Simulation summary

Q: What does HSE06 give for an O atom (bonded to 4 In at 2.11 to 2.26 Å; 2.4 Å into the bixbyite In2O3 from the interface) in a stack of Al2O3 (amorphous) on In2O3(001) (bixbyite) (remark: one small model of the interface)?
A: The net charge on O from ground-state IAO population analysis is -0.82 e.

Task: estimate the ωB97M(2)//PBE0-D3(BJ) result for the gas-phase reaction Al(N(CH3)2)I2 → AlI2 + N(CH3)2 (remark: not checked against measurements).
Answer: ΔHr(T = 298 K) 382.7 kJ mol⁻¹